Calculated properties

crystal, space group, system, functional, remark, result, experiment
RuPt (112̄0) surface, P6̄m2, 9.6 Å film, LDA (VWN), doubtful: it includes the strain energy of another functional's geometry, specific surface energy 2.9 J m⁻², -
MgSn₃O₄, -, nanosheet, SCAN, doubtful, ionization potential (IP) 5.6 eV, -
PdNiGeSi (010) surface, Pmc2₁, 18.2 Å film, PET-OMat-S (machine-learned potential), -, specific surface energy 1.3 J m⁻², -
InAlP₂, P4̄m2, "neutral In_Al, 32-atom cell, from the pure elements", PET-OMat-S (machine-learned potential), -, formation enthalpy 0.8 eV, -
HfTiN2, P4/mmm, "(110) surface, 4.4 Å film", PBE, -, work function Φ 2.6 eV, -
In₂Al₃P₂As₃, R3m, -, PBE, -, calculated energy band gap 1.1 eV, -
InSbSe₃, -, nanosheet, PBEsol, doubtful, ionization potential (IP) 5.3 eV, -
Pd2GeSi, Pmc21, "(010) surface, 6.3 Å film", r2SCAN, doubtful: it includes the strain energy of another functional's geometry, specific surface energy 1.6 J m⁻², -
C11b niobium disilicide (001) surface, I4/mmm, 8.2 Å film, r2SCAN, -, density of electronic states g(E) within roughly 0.2 eV on either side of the Fermi level 0.341 states/eV per atom, -
Ge₄S₂SeTe, Pm, -, rev-vdW-DF2, -, avg. interlayer spacing 11.23 Å, -
silver(I) oxide, P4₂/nnm, "Mg_Ag, under -0.8% of biaxial strain in the (001) plane, 1 in 16", PBEsol, -, average distance from the impurity site to the 2 nearest atoms 1.896 Å; atomic volume change ΔΩ/Ω_0 -5.858 %, -
MnCrAl2O4Cl4, Fmm2, "sheet, 2 layers", r2SCAN+rVV10, -, cleavage energy E_cl 0.2 J m⁻², -
GeSi3O8, Cmmm, "neutral O vacancy (site 1 of 3), 24-atom cell, from the pure elements", AM05, doubtful: it includes the strain energy of another functional's geometry, formation enthalpy 5.0 eV, -
PtCuAl₂ (100) surface, P2₁, 4.7 Å film, PBEsol, -, density of electronic states g(E) within roughly 0.2 eV on either side of the Fermi level 0.344 states/eV per atom, -
epsilon-Ti2N, P42/mnm, "(001) surface, 9.1 Å film", WC, -, density of electronic states g(E) within roughly 0.2 eV on either side of the Fermi level 0.890 states/eV per atom, -
CuAu-ordered AgInSe2, P-4m2, "neutral F interstitial, 32-atom cell", PBEsol, -, maximum atomic displacement in the host lattice 0.266 Å, -
KY₂AgO₄, C2/m, -, PBEsol, -, orientationally averaged effective hole mass (harmonic average) 1.798 mₑ; Voigt–Reuss–Hill shear modulus 29.78 GPa; Hill-averaged Young's modulus 81.13 GPa, -
KAu₄SnGe, Ima2, -, PBE+D3(BJ), -, calculated energy band gap 0.0 eV, -
Ga₅P₄As, Cm, -, PBEsol, -, minimum atomic pair distance r_min 2.352 Å, -
Ga₂AlSb₃, P3m1, -, r2SCAN, -, mean atomic volume 29 Å³ per atom, -
silicon dioxide, Ima2, "neutral Vac_O (site 3 of 3), 48-atom cell", HSE06@PBE, -, calculated largest E_g near the Fermi energy 6.587 eV; calculated E_LUMO − E_HOMO 6.587 eV, undoped SiO2 (amorphous): band gap = 8.9 eV (approximate)
BAlN₂ (112̄0) surface, P3m1, 8.6 Å film, PBE+D4, -, calculated E_g (direct) 2.705 eV, -
In₂Bi (112̄0) surface, P6₃/mmc, 11.0 Å film, LDA, -, work function Φ 4.3 eV, -
Hf₃Rh₃SiGe₂, P6̄, -, r2SCAN, -, mean atomic volume 16 Å³ per atom, -